RuAl(110) surface carrying 6.0 Cl atoms per nm² on its terrace, etch step *RuCl + *Cl → RuCl2(g) (the Ru is an adatom, and takes Cl from the terrace), surface area of 1.00 nm² per cell by rev-vdW-DF2//r2SCAN+rVV10 (remark: not checked against measurements; its electronic state is in doubt; r2SCAN+rVV10's magnetism here may be an artefact) → activation barrier 0.71 eV, reverse barrier from the adsorbed products 0.59 eV
rock-salt magnesium oxide, vacancy–Al complex (V_Mg–Al_Mg), charge 0, spin 1/2, about Cs symmetry, nucleus: Mg with 6 O at 2.03 to 2.15 Å, 2.15 Å from the atom with the most spin, mean of 2 alike by PBEsol on HSE06 geometries (remark: HSE06, which gave the structure, may spread the hole too far; its structure isn't quite that of the measured centre) → magnesium-25 quadrupole coupling constant eQV_zz/h 1.59 MHz, spin density integrated over the atom's Voronoi cell -0.004 electrons
(110) surface of CuI, top Cu atom (originally bonded to 3 I) carrying 1 CH3 (the surface has 1 I fewer), surface area of 1.52 nm² per cell by r2SCAN+rVV10 (remark: includes a rearrangement of the surface) → QTAIM charge of the Cu atom 0.36 e, net Bader charge of all ligands -0.33 e, Cu atom outward displacement -1.24 Å, shortest bond length between the Cu atom and the surface 2.60 Å, number of bonds still linking the Cu atom to the surface 3
isolated W_ad on Cu(100) with a 1/4 ML O adlayer by r2SCAN+rVV10 (remark: this method missed its lab check on metal adatoms; a lower site may have been missed; the adatom is metastable, as it's lower once it enters or rearranges the surface; the added element's arrangement is assumed) → energy change on adsorbing an isolated atom on the surface (negative if bound) -2.819 eV
Ca- and Ta-codoped o-HfO2 (Pca2₁), Ca at 3.12% and Ta at 6.25% of the cation sublattice, σ = 0, Hf29Ta2CaO64 SQS (one configuration), lowest path found for P reversal of 32 f.u., no constraint on the path by r2SCAN+rVV10 (remark: not checked against measurements) → energy barrier to polarisation reversal, ΔEb 57.3 meV per formula unit
zinc-blende gallium antimonide [F-43m], substitutional S impurity at the Sb site, defects of charge +1, ignoring scattering from mobile carriers by PBEsol (partly with r2SCAN force constants) + T-matrix and Boltzmann transport (remark: the same calculation in r2SCAN missed its lab check on dopants that give free carriers; the defect's scattering is probably a little low; the host's gap nearly or wholly closes in this functional) → lattice thermal conductivity κL (300 K, 1e17 defects/cm³) 29.9 W/m-K, κL at 300 K with 1 × 10¹⁸ defects/cm³ 29.8 W/m-K, κL at 300 K with 1 × 10¹⁹ defects/cm³ 28.5 W/m-K, κL at 300 K with 1 × 10²⁰ defects/cm³ 21.4 W/m-K, lattice thermal conductivity (LTC) with 1 × 10^21 defects/cm^3 at T = 300 K 9.99 W/m-K
a shorted capacitor of tetragonal (P42/nmc) HfO2 (100) between Ru(0001) electrodes, 8 cation planes thick, clamped to the polar phase's lattice, pseudocubic indices, fourfold axis in the plane along the polar phase's long axis, hcp Ru strained to fit the film, abrupt single-domain model by r2SCAN+rVV10 (remark: not checked against measurements; the electrode is strained by up to 6.4%; the film's middle turned polar) → ΔE vs. the same capacitor with a polar film 71 meV per formula unit
cyclo[C(CH2CH3)(O)CHCCCH]* → CH3CH2C(O)CHCCCH* on Ir(100) by r2SCAN+rVV10//rev-vdW-DF2 (remark: the same calculation in rev-vdW-DF2 missed its lab check) → forward activation barrier from the adsorbed reactant 1.06 eV
amorphous HfO2 with a surface OH density of 6.7 nm⁻², band of the Hf-O stretch of OH bonded to two Hf (one mode per cell) at the reacting site after the step O-H* + HfCl4 → O-HfCl3* + HCl, in-plane cell area of 1.2 nm² by r2SCAN+rVV10 (remark: one small patch, and a learned potential made the glass; the product may have lower forms; less sure, as it couples to atoms that were held) → contribution of the assigned motion to the band 76 %
α-cristobalite SiO2(101) with 4.9 single silanols per nm², reaction O-Zr(NEtMe)3* → O-ZrH(NEtMe)2* + MeN=CHMe (β-hydride elimination; following O-H* + Zr(NEtMe)4 → O-Zr(NEtMe)3* + HNEtMe; the grafted Zr is bonded to one O and one OH of the surface), 1.63 nm² cell by r2SCAN+rVV10 → TS bond length of the new Zr-H bond 2.06 Å, saddle-point distance R(C···H) of the bond broken in the reaction 1.83 Å, saddle-point distance R(Zr···N) of the bond broken in the reaction 2.31 Å, lower bound for the imaginary frequency ν‡ at the saddle point 408 cm^-1
CH3N(CH3)CH2C(CH3)O(ads) → CH3CCH2N(CH3)CH3(ads) + O(ads) on Al-terminated Ni2Al3(10-11) by RPBE//rev-vdW-DF2 (remark: not checked against measurements) → ΔrE for separately adsorbed species -1.37 eV
β-gallium oxide [C2/m], Zn–Ge complex (Zn_Ga–Ge_Ga), charge +1, spin 1/2, on the Ga site with 4 O at a mean 1.84 Å and the Ga site with 4 O at a mean 1.84 Å, about C1 symmetry, nucleus: Ga with 6 O at 1.93 to 2.07 Å, 2.03 Å from the atom with the most spin by DD-PBE0 on HSE06 geometries (remark: the isotropic part lacks core polarization) → ⁶⁹Ga isotropic hyperfine coupling -48.4 MHz, axial hyperfine coupling constant b of ⁶⁹Ga (with A∥ = a + 2b) -0.15 MHz
chd adsorbed on Ru(0001) precovered with 1.9 (Cp) per nm², 1.59 nm² cell, chd: 1,3-cyclohexadiene by RPBE//rev-vdW-DF2 (remark: the same calculation in rev-vdW-DF2 missed its lab check on clean surfaces) → E_ads (negative if bound) -0.07 eV
theta-alumina, Mg–Hf complex (Mg_Al–Hf_Al), charge -1, spin 1/2, on the Al site with 6 O at a mean 1.93 Å and the Al site with 6 O at a mean 1.93 Å, about C1 symmetry, nucleus: Mg with 6 O at 1.97 to 2.19 Å, part of the defect, 3.15 Å from the atom with the most spin by PBEsol on HSE06 geometries (remark: the isotropic part lacks core polarization) → ²⁵Mg Fermi contact term a_iso -0.01 MHz, ²⁵Mg axial hyperfine parameter b (A∥ = a + 2b) -0.07 MHz
gaseous YCl3(NMe3), name: trichloro(trimethylamine)yttrium by G0W0@ωB97X-D3(BJ)//ωB97X-D3(BJ) (remark: not checked against measurements) → ionization energy of occupied level 1, counted from the highest, degenerate levels grouped 11.2 eV, ionization energy of occupied level 2, counted from the highest, degenerate levels grouped 11.4 eV, ionization energy of occupied level 3, counted from the highest, degenerate levels grouped 11.6 eV, ionization energy of occupied level 4, counted from the highest, degenerate levels grouped 11.8 eV, ionization energy of occupied level 5, counted from the highest, degenerate levels grouped 12.2 eV, ionization energy of occupied level 6, counted from the highest, degenerate levels grouped 14.4 eV
rhodium aluminide (RhAl) [Pm-3m], vacancy-mediated Cu diffusion, Al-site substitutional–vacancy pair, vacancy also on the Al site by optB86b-vdW on r2SCAN geometries (remark: the same calculation in r2SCAN missed its lab check) → activation energy for diffusion with a frozen-in vacancy concentration 2.37 eV
C on O's site with added F near the interface of amorphous HfO2 on amorphous InGaZnO4, 0.9 Å into the amorphous InGaZnO4 from interface 1 by HISS (remark: one site in one model; one charge is only metastable; includes a wider rearrangement of the stack; an unsure charge correction; the same calculation in HSE06 missed its lab check) → E(+3/+2) − EV, with EV of amorphous InGaZnO4 5.28 eV
amorphous In-Ga oxide (In:Ga = 1:5), O atom (bonded to 3 Ga; 2.50 Å from the defect) at interstitial H (charge -1; as H on metal; nearest metals Ga at 1.6 Å, Ga at 2.3 Å, Ga at 2.4 Å, Ga at 2.9 Å and In at 3.2 Å) by LAK on r2SCAN geometries (remark: such values missed their lab check; a learned potential made the glass; usually not the lowest form at this charge) → nuclear quadrupole coupling constant C_Q of ¹⁷O 6.00 MHz
rhombohedral lanthanum aluminate [R-3c], substitutional Ag impurity at the Al site by r2SCAN (remark: the spin is unsure) → number of unpaired electrons in the +2 charge state 0.0, number of unpaired electrons in the +1 charge state 1, number of unpaired electrons in the 0 charge state 2, number of unpaired electrons in the -1 charge state 1, number of unpaired electrons in the -2 charge state 0.0, Ag site-projected magnetic moment inside the PAW augmentation sphere, defect charge +1 0.35 μB
nitrogen dangling bond with two Ga neighbours and one Al neighbour plus an added H atom, near the interface of Si3N4 grown on the polar faces of Al0.25Ga0.75N, depth 1.1 Å in the Al0.25Ga0.75N, N-polar (000-1) face against Si3N4, interface 2 by r2SCAN (remark: one site in one model; a lower structure may be missing; not checked against measurements) → Eb,H (positive if bound) w.r.t. interstitial H 5.8 Å into Al0.25Ga0.75N at EF = EV(Al0.25Ga0.75N) 1.37 eV, ΔEb (positive if bound) with respect to H_i 5.8 Å deep in the Al0.25Ga0.75N, EF at midgap(Al0.25Ga0.75N) 2.45 eV, energy gained by moving H from an interstitial site 5.8 Å into Al0.25Ga0.75N to the bound site, EF at the conduction-band edge of Al0.25Ga0.75N 1.94 eV
amorphous oxide of Ga and Zn in the atomic ratio 2:1, O atom (neighbours Ga at 1.86 Å (which has 4 O), Zn at 2.01 Å (4 O), Zn at 2.06 Å (4 O), Zn at 2.15 Å (4 O); 2.42 Å from the defect) at an O vacancy (charge +2; the missing O was bonded to 2 Ga and 1 Zn; nearest metals Zn at 1.9 Å, Ga at 2.5 Å, Ga at 2.8 Å, Ga at 2.8 Å and Ga at 3.2 Å), 1 eV broadening applied, energy calibrant: measured ZnO peak by LAK with a full core hole on r2SCAN geometries (remark: not checked against measurements; a learned potential made the glass) → O K-edge absorption intensity at the top of peak 1 of 3 (as a cross section) 1.14 Mb, peak absorption cross section at the oxygen K edge (2nd peak out of 3) 1.11 Mb, O K-edge XANES intensity at the top of peak 3 of 3 (as a cross section) 0.53 Mb
amorphous In-Ga-Zn oxide (In:Ga:Zn = 1:3:6), O atom (bonded to 3 Zn; 3.10 Å from the defect) at an O vacancy (charge 0; the missing O was bonded to 1 Ga and 3 Zn; nearest metals Ga at 1.6 Å, Zn at 1.7 Å, Zn at 1.8 Å, Zn at 2.7 Å and Zn at 3.0 Å) by r2SCAN (remark: not checked against measurements; a learned potential made the glass; with the core hole its sign may differ) → O 1s BE shift (initial state only) vs. mean O BE of the defect-free film -0.26 eV, initial-state chemical shift of the O 1s XPS binding energy from the same atom's defect-free value -0.10 eV
W [Im-3m], ordered alloy with Sc on 1 of 16 W sites, neutral W15Sc cell of symmetry Pm-3m, in tension along [100], other stresses relaxed by PBEsol (remark: not checked against measurements; earlier instabilities weren't tested; too small to tell from the k-mesh's error) → relative change in theoretical tensile strength σth vs. the pure host -1.0 %
4H-silicon carbide, Ti–Be complex (Ti_Si–Be_Si), lowest formation energy configuration for each q by r2SCAN (remark: not checked against measurements) → relaxation volume ΔV_rel of the -2 charge state, Fermi energy at the valence band edge 4.4 Å3, relaxation volume in charge state -2 with the Fermi level at the conduction band minimum 3.6 Å3, strain derivative of the defect formation energy, dE_f/dε, for biaxial tension in the (001) plane, q = -2, EF at the VBM -115 meV/%, minimum ∂E_form/∂ε over orientations, uniaxial tension along [100] with lateral relaxation, charge state -2, Fermi level at Ev -56 meV/%, strain coefficient of the formation energy (tension positive) for uniaxial loading along [100] with free lateral relaxation, most positive over orientations, charge -2, Fermi level at EV -41 meV/%
bare Si(100), with buckled dimers (p(2×2)), one impact of a neutral 25 eV Kr atom, incident along the normal, aimed at a point 0.1 Å from the highest Si atom, on a line that passes 0.10 Å from Si at the top and 1.82 Å from Si 1.4 Å below the top, slab at 0 K, depths below the host's highest atom, negative above it by r2SCAN molecular dynamics (remark: one trajectory, not a mean) → potential energy change ΔV at 1.3 fs along the trajectory 0.01 eV, potential energy change ΔV at 9.9 fs along the trajectory 0.18 eV, potential energy change ΔV at 18.5 fs along the trajectory 0.99 eV, potential energy change ΔV at 27.4 fs along the trajectory 2.95 eV, potential energy change ΔV at 37.3 fs along the trajectory 5.96 eV, potential energy change ΔV at 51.5 fs along the trajectory 3.80 eV
hydroxylated monoclinic ZrO2(-111), with 4.5 bridging OH per nm², C atom (bonded to 3 H and S) of intact adsorbed MeSO3H, coverage 0.75 per nm² by r2SCAN ΔSCF on r2SCAN+rVV10 geometries (remark: its lab check passed, but had no case like this; at best metastable, as a reacted form is lower; a bond of the surface opens) → BE(C 1s) relative to E_vac of the surface prior to adsorption (single-line experimental calibration) 290.47 eV
additional indium atom in the amorphous W4N matrix, initial guess: largest voids, structure relaxed, mean across sites by PBEsol on r2SCAN geometries (remark: the same calculation in r2SCAN missed its lab check; a learned potential made the glass; a lower path may be missing; other atoms move most in some hops; an estimate, as the glass settled further at some sites; single hops understate the barrier to diffusion) → saddle-point solution energy of the lowest-barrier hop vs. bulk In 4.23 eV
AlCl3* → AlCl2* + Cl* step on Al/Ni-terminated NiAl(110) carrying 1.2 preadsorbed N,N'-diisopropylacetamidinate (iPr-amd) ligands per nm², 1.64 nm² cell, iPr-amd: N,N'-diisopropylacetamidinate by RPBE//rev-vdW-DF2 (remark: the barrier may be too high, as the path starts above the reactants' lowest state; the clean surface's cell may differ in width) → TS energy shift, covered minus clean surface, gas-referenced 0.81 eV
stepwise complex formation reaction [Pd(H2O)4]²⁺ + Br⁻ ⇌ [PdBr(H2O)3]⁺ + H2O in aqueous medium by ωB97M-V/SMD//B3LYP-D4 with 12 explicit outer waters (remark: this method missed its lab check; the method's mean absolute error on like measurements is 2.5 log units; a structure keeps a stray imaginary mode) → decadic logarithm of the complexation constant at 25 °C 5.1, ΔrG° at 25 °C -29.0 kJ/mol
step TiI4* + SiI3* → TiI3* + SiI4* on the Si/Ti-terminated (131) facet of C54-TiSi2 (axes a < b < c) by r2SCAN+rVV10//rev-vdW-DF2 (remark: the same calculation in rev-vdW-DF2 missed its lab check; only an estimate, as no saddle converged; a reactant or product has no intact minimum) → ETS − EIS, with the reactants adsorbed separately as the initial state 1.25 eV
interstitial H in amorphous In2O3 (in cells of 150 atoms), charge +1, hydroxyl O bonded to In at 2.14, 2.18 and 2.53 Å, next O at 1.51 Å from H by r2SCAN (remark: a learned potential made the glass; this method's wavenumbers just missed their lab check) → harmonic O-H stretching frequency 2607 cm^-1, d_O-H 1.019 Å, net charge on H by Bader partitioning 0.60 e
amorphous Hf2Si2O5N2, reaction Hf-N + H2 → Hf-H + H-N of one molecule with one Hf-N bond, at one 2.46 Å bond picked as typical, with the attacked Hf bonded to 5 O and 3 N, and the leaving N to 1 Si and 3 Hf at angles of 94°, 94° and 127° to the bond by r2SCAN+rVV10 (remark: not checked against measurements; a learned potential made the glass; the search is unsure in glasses with a metal) → energy of the pre-reaction complex relative to the gas-phase molecule and the bare glass 1.00 eV